Simulation summary

monoclinic palladium(II) selenate (PdSeO4) in C2/c
functional: r2SCAN
Pd root mean square displacement (1D RMSD) at 0 K: 0.038 Å
Se root mean square displacement (1D RMSD) at 0 K: 0.038 Å
O root mean square displacement (1D RMSD) at 0 K: 0.064 Å

tetragonal lanthanum nickel borocarbide (LaNi2B2C) in I4/mmm
functional: r2SCAN
unscreened plasma energy ħω_pl: 4.6 eV
⟨v_F²⟩^(1/2): 0.52 ×10⁶ m/s
Allen–Dynes logarithmically averaged phonon energy: 25 meV
ħω̄_2: 39 meV
λ⟨ω²⟩: 480 meV²
phonon energy at which the cumulative electron-phonon coupling λ(ω) reaches half its total: 20 meV

monoclinic C4H12AgNS5 in Cc
functional: r2SCAN+rVV10
remark: without LO-TO splitting
maximum zone-center phonon frequency (no LO-TO splitting): 3151 1/cm

tetragonal SnZn2SiN4 in I-4, electrons
functional: r2SCAN + SOC
thermopower S with 1e+18 carriers/cm³ at 300 K: -296 μV/K
thermopower S with 1e+19 carriers/cm³ at 300 K: -123 μV/K
thermopower S with 1e+20 carriers/cm³ at 300 K: -33 μV/K

trigonal Al2CaC2 in P-3m1, holes
functional: HSE06 + SOC
thermopower S with 1e+18 carriers/cm³ at 300 K: 569 μV/K
thermopower S with 1e+19 carriers/cm³ at 300 K: 373 μV/K
thermopower S with 1e+20 carriers/cm³ at 300 K: 195 μV/K
thermopower S with 1e+21 carriers/cm³ at 300 K: 77 μV/K

rhombohedral AlTi2C in R3m
functional: r2SCAN
formation energy from the elements: -0.8 eV per atom

monoclinic ZrTeS2 in P21/m
functional: r2SCAN and r2SCAN+rVV10
static dielectric constant κ: 24

orthorhombic YGe3 in Cmcm
functional: r2SCAN
average second-order on-site IFC of Y atoms: 127 N/m
average second-order on-site IFC of Ge atoms: 99 N/m

monoclinic FeAsP in P21/c, at a temperature of 300 K
functional: r2SCAN
a-axis phonon thermal conductivity κph: 26 W/mK
κph ∥ b: 35 W/mK
lattice thermal conductivity κl in the c direction: 34 W/mK

BaBe2N2 in I4/mcm
functional: HSE06
high-frequency dielectric constant: 4.81
index of refraction (n): 2.19
Δn: 0.063
sub-bandgap reflectance: 0.140
clamped-ion polarisability: 8.98 Å³ per formula unit

orthorhombic PbBaSi2O6 in Cmcm
functional: HSE06
high-frequency dielectric constant: 3.10
index of refraction (n): 1.76
Δn: 0.071
sub-bandgap reflectance: 0.076
clamped-ion polarisability: 15.4 Å³ per formula unit

trigonal GaInBaF6 in P3m1
functional: r2SCAN
phonon free energy at 50 K: 40 meV/atom
phonon free energy at 100 K: 36 meV/atom
phonon free energy at 200 K: 17 meV/atom
phonon free energy at 298 K: -11 meV/atom
phonon free energy at 600 K: -138 meV/atom
phonon free energy at 1000 K: -365 meV/atom

gamma0-lithium zinc orthosilicate, at a temperature of 600 K
functional: r2SCAN
phonon frequency at which cumulative κ_lat reaches 50% of the total: 65 1/cm
phonon frequency at which cumulative κ_lat reaches 90% of the total: 147 1/cm

tetragonal Zn2NiSc3 in P4/mmm
functional: r2SCAN
phonon energy at which the cumulative resistivity at 77 K reaches 50% of its total: 9.2 meV

oP10-chromium tetraboride
functional: r2SCAN
phonon free energy at 50 K: 109 meV/atom
phonon free energy at 100 K: 108 meV/atom
phonon free energy at 200 K: 107 meV/atom
phonon free energy at 298 K: 101 meV/atom
phonon free energy at 600 K: 56 meV/atom
phonon free energy at 1000 K: -54 meV/atom

tetragonal Ag6SiO8S in I41/amd
functional: HSE06 + SOC
electrical conductivity per relaxation time σ/τ of the undoped material at 600 K: 0.00064 ×10¹⁸ per Ω m s
electrical conductivity per relaxation time σ/τ of the undoped material at 900 K: 0.021 ×10¹⁸ per Ω m s